[DFT (r2SCAN)] Sr2Ga7Ge in P-4m2: colour CIELAB (L*) = 80, colour CIELAB (a*) = 2, colour CIELAB (b*) = -2, colour CIELAB (C*) = 2
[DFT (r2SCAN)] tetragonal ScMgZr2 in No. 123: mean Bader charge (Sc) = 1.08 e, mean Bader charge (Mg) = 1.16 e, mean Bader charge (Zr) = -1.11 e
[DFT (r2SCAN)] monoclinic K2Cu3As4O12 in No. 12: hole mass (along b) = 1.9 m_e, hole mass (at 7° from a) = 10 m_e, hole mass (at 7° from the normal to the ab plane) = 31 m_e
[DFT (r2SCAN)] hexagonal La2Cu3Al in No. 194: unscreened plasma energy of free electrons = 3.64 eV, least unscreened plasma energy over polarisations = 3.53 eV, lowest plasmon = 12.00 eV, plasmonic quality −ε1/ε2 at 633 nm = 0.26, sunlight absorbed by an opaque piece = 36 %, daylight through a 10 nm film = 18 %